Simulation summary

Crystal, Space group, System, Theory, Remark, Result
cubic K2GeF6(110) slab, -, 11.6-Å-thick slab, LDA, -, ionization potential 8.85 eV
Zr2Ge, -, "(101)-oriented slab, roughly 10 Å in thickness, outermost Ge sites occupied by Si", r²SCAN, -, electron work function 3.31 eV
ZrFeNi2Pd2, Imm2, -, PET-OMat-S (machine-learned potential), -, atomic volume 14.7 Å3/atom
Ru3Ni, P-6m2, "Au substituting for Ni, 1 in 9", HSE, doubtful: it includes the strain energy of another functional's geometry, energy of substitution 0.35 eV
Hf3Fe8Ga, Cm, "neutral V(Fe) center (site 3 of 4), 36-atom supercell", r²SCAN, -, electronic density of states near the Fermi level (within about 0.4 eV) 0.630 states/eV per atom; degree of spin polarisation around EF -24.28 %; net spin magnetic moment per cell 44.66 Bohr magnetons; highest spin moment of any atom 2.559 Bohr magnetons
Zr2Fe2Cu, C2/c, -, LDA, doubtful: it includes the strain energy of another functional's geometry, heat of formation -0.16 eV atom⁻¹
PdAu, C2/m, "neutral Au-on-Pd antisite, 36-atom cell, Au-rich", r²SCAN, -, defect formation enthalpy ΔHf -0.23 eV
In3AlN2As2(010) slab, Cm, 3.6-Å-thick slab, HSE, -, computed band gap 2.31 eV